Computed values

At the DFT (LDA) level, Ag₄Pb₂SiGeS₈ (space group #5) (remark: doubtful: it includes the strain energy of another functional's geometry) shows a ΔH_f of -0.3 eV atom⁻¹.
According to DFT (LDA), GaAl₂InO₆ (space group #146) has an average volume per atom of 10 Å3/atom.
According to rev-vdW-DF2, an atomically thin sheet of ScVAs₂Br₂ (space group #6) (1L nanosheet) (remark: doubtful: it includes the strain energy of another functional's geometry) has a ΔH_f of -0.8 eV atom⁻¹.
At the DFT-PBE level, the point defect Zn_{Ga} (site 1 of 2) in ordered Ga₀.₅Al₀.₅N (space group #8) (on 1 of 8 sublattice sites) (remark: doubtful) shows a substitution energy of 2.5 eV.
At the hybrid DFT (HSE06) level, the (010) alumina surface (space group #60) (film thickness 9.6 Å) shows an electron affinity χ of 3.4 eV. In the lab, Al2O3 (phase not stated) shows an electron affinity of 1 eV.
According to DFT-PBEsol, the point defect Nb_{Ti}× in Ti₂NbAl₉ (space group #12) (36-atom supercell, referenced to the pure elements) has a defect formation energy of -0.1 eV.
According to DFT (LDA), the point defect As_{Se} in thallium monoselenide (space group #140) (on 1 of 16 sublattice sites) has a lattice parameter a of 7.765 Å, a c-axis length of 6.885 Å, a mean dopant–neighbour distance over the 2 closest atoms of 2.673 Å and a change in average atomic volume of -1.660 %.
According to PET-OMAD-S (machine-learned potential), TaNbMoWAs₈ (space group #8) has an average volume per atom of 17 Å3/atom.
At the DFT-PBE level, the point defect V_{Si}× (site 2 of 4) in PbGeSi₄ (space group #156) (24-atom supercell, referenced to the pure elements) shows a defect formation energy of 0.0 eV.
According to DFT-PBEsol, the point defect In_{Cl}× in Pd₃In₂PCl (space group #160) (28-atom supercell, referenced to the pure elements) has a defect formation energy of 0.8 eV.
According to PET-OMAD-S (machine-learned potential), a sheet of Hf4TeS7 (remark: doubtful: the cell and its end members may not have kept one structure) has a ΔE_mix vs. isostructural 2D HfS₂ and 2D HfTe₂ of 1.438 meV per atom.
At the DFT-PBEsol level, Ca₂TiNbO₆ (space group #123) shows a D_calc of 4.382 g/cm³, an average nearest-neighbor distance of 2.112 Å, a lattice parameter a of 5.529 Å, a c-axis length of 3.928 Å and an average distance from Ca to its 12 nearest neighbors of 2.769 Å.
According to hybrid DFT (HSE06), the point defect Cl_{O} in monoclinic sodium hydroxide (space group #11) (on 1 of 8 sublattice sites) has a calculated widest band gap in the vicinity of the Fermi level of 3.666 eV and a calculated energy of the lowest unoccupied state relative to the highest occupied state of 0.000 eV.
According to hybrid DFT (HSE06), a sheet of SnBiSbTe4 (space group R3m) (1 layer) has a calculated minimum direct band gap of 1.091 eV.
At the DFT-PBEsol level, TiPt₃ (space group #65) (-0.5% biaxial strain in the (110) plane) shows an average DOS within approximately ±0.4 eV of the Fermi level of 0.563 states/eV per atom.
At the DFT-PBEsol level, the (0001) alpha-quartz silica surface (space group #152) (film thickness 5.5 Å) shows an ionisation energy of 8.3 eV. Measurements on SiO2 (amorphous) find an ionisation energy of 9.4 eV.
At the DFT-PBEsol level, NiPt7 (space group Fmmm) (close pair) shows an average DOS within approximately ±0.4 eV of the Fermi level of 1.558 states/eV per atom, a spin polarization P close to the Fermi level of -12.95 %, a net μ_spin per cell of 3.839 μ_B and a highest spin moment of any atom of 0.673 μ_B.
At the DFT-PBEsol level, SnGeO4 (space group I-4m2) shows a calculated minimum direct band gap of 1.890 eV.
At the PET-MAD-S 1.6 (machine-learned potential) level, ThPd (space group #62) shows a modulus of rigidity (Hill average) of 18.36 GPa, an E_Hill of 52.00 GPa, a polycrystalline Poisson's ratio ν (Hill average) of 0.416, a v_L (polycrystal) of 3.311 km s⁻¹, a S-wave velocity of the polycrystalline material of 1.256 km s⁻¹ and a Debye temperature (elastic) of 146.8 K.
At the DFT-PBE level, the (100) β-NaFeO2-type zinc germanium nitride surface (film thickness 8.3 Å) shows an electron affinity χ of 4.4 eV.
At the DFT-PBE level, the (010) PtAuSn₈ surface (space group #21) (film thickness 11.8 Å) shows an average nearest-neighbor distance of 2.816 Å, a height difference between the highest and lowest nuclei in the film of 8.701 Å and a shortest interatomic distance d_min of 2.770 Å.
According to DFT-PBE, the (112̄0) CoPtNi surface (space group #156) (film thickness 4.0 Å) has a net spin moment of 1.1 μ_B/atom.
At the LAK level, Pt₆Li₃Pd (space group #6) shows an average DOS within approximately ±0.4 eV of the Fermi level of 0.634 states/eV per atom.
At the DFT-PBEsol level, Ba4SrCdO6 (space group Pmmm) shows an average distance from Ba to its 6 nearest neighbors of 2.699 Å.